With rev-vdW-DF2//r²SCAN+rVV10, we obtain for RuCpEt(CO)2 adsorbed on hydroxylated α-Al2O3(0001), with 15.3 bridging OH per nm² (coverage 0.73 per nm², intact) (remark: not checked against measurements) an adsorption energy, negative when adsorption is favourable of -0.71 eV.
With r2SCAN meta-GGA, we obtain for an O atom (bonded to 2 In, 1 Ga and 1 Zn; 3.95 Å from the defect) at an O vacancy (charge 0; the missing O was bonded to 1 In, 1 Ga and 1 Zn; nearest metals Ga at 1.6 Å, In at 1.8 Å, Zn at 1.9 Å, Zn at 3.1 Å and Zn at 3.1 Å) in underdense amorphous InGaZnO$_{4}$ of density 5.53 g/cm³ (remark: such values missed their lab check; a learned potential made the glass; includes a lasting rearrangement of the glass) a C_Q (e²qQ/h) of ¹⁷O of -2.59 MHz and a quadrupole asymmetry parameter η of 0.61.
With ωB97M-V/C-PCM//B3LYP-D4, we obtain for Si-Ge bond oxidation in SiGe (modeled as a SiH$_{2}$(OH)-Ge(SiH$_{3}$)$_{3}$ cluster) by peracetic acid (PAA) in aqueous solution (3 further explicit waters, etchant at 1 mol/L, multistep oxidation) (remark: this method missed its lab check; ωB97M-V's barriers for Ge and SiGe are far above those from measured etch rates) a ΔG‡ at 25 °C (maximum rise in G from the reactants or any prior minimum) of 85.6 kJ mol⁻¹ and a base-10 logarithm of the per-bond Eyring rate in s⁻¹ at 25 °C and an etchant concentration of 1 mol L⁻¹ of -2.2.
Calculations on the reaction O-H* + Hf(NMe2)4 → O-Hf(NMe2)3* + HNMe2 (Hf(NMe2)4 = tetrakis(dimethylamido)hafnium) at a full inhibitor layer of acetic acid (bound by AcOH + OH* → C2H3O2* + H2O; 3.4 per nm²) on model native oxide of W: a-WO$_{3}$, 4.1 OH nm⁻² (1.46 nm² cell) with optB88-vdW//r²SCAN+rVV10 (remark: not checked against measurements; may be too low, as electrons probably enter the slab's coarsely sampled conduction band; one patch of a glass that a learned potential made) yield an E(adsorbed products) − E(separated reactants) of -2.18 eV and a reaction energy including product desorption, relative to the separated reactants of -1.90 eV.
With optB88-vdW//r²SCAN+rVV10, we obtain for an inhibitor layer of phenol (bound by phenol + OH* → C6H5O* + H2O) on a-SiO$_{2}$ slab with 4.1 surface OH per nm² (1.45 nm² cell) (remark: r2SCAN+rVV10 missed its lab check on layers' densities and losses; one patch of a glass that a learned potential made; the slab has a lower form; this layer may not form) a saturated surface coverage, with filling stopped when sites run out or the energy gain per further molecule is more than 0.7 eV below that of the first of 4.1 molecules per nm².
With rev-vdW-DF2, we obtain for the reaction MoH2Cp2* → MoH2(Cp)* + (Cp)* on Mo(110) precovered with 11.4 H per nm² (1.75 nm² cell) (remark: this method missed its lab check on clean surfaces' barriers; an adsorbed state may be short-lived) a reaction barrier measured from the adsorbed reactant of 0.02 eV.
Calculations on Mg/Ta-substituted TiO$_{2}$ with the α-PbO$_{2}$ crystal structure (4 Ti-site Mg and 8 Ti-site Ta per 12 f.u.) (lowest arrangement found, stress-free) with HSE06 on r²SCAN+rVV10 geometries (remark: the same calculation in r2SCAN+rVV10 missed its lab check; these methods wrongly put other TiO2 phases below rutile; the α-PbO2-type cell's phonons weren't tested) yield an energy relative to rutile of 38.0 meV per formula unit.
Calculations on Fe on C's site in 3C-SiC [F-43m] (charge +1, 1 unpaired electron, Fe relaxed off the site, like an interstitial beside a vacancy, no free-carrier scattering, 1e20 defects/cm³) with HSE06 (partly with r²SCAN force constants) + T-matrix and Boltzmann transport (remark: the same calculation in r2SCAN missed its lab check on dopants that give free carriers; the defect's scattering is probably a little low; leaves out scattering by the defect's spin or reorientation; from a small supercell, whose images affect the defect strongly) yield an avg. phonon-defect scattering rate (ΔIFC only, f = 2 THz) of 0.58 ns⁻¹, an avg. phonon-defect scattering rate (ΔIFC only, f = 3 THz) of 4.1 ns⁻¹, an avg. phonon-defect scattering rate (ΔIFC only, f = 4 THz) of 24 ns⁻¹, an avg. phonon-defect scattering rate (ΔIFC only, f = 6 THz) of 250 ns⁻¹, an avg. phonon-defect scattering rate (ΔIFC only, f = 8 THz) of 160 ns⁻¹ and an avg. phonon-defect scattering rate (ΔIFC only, f = 12 THz) of 140 ns⁻¹.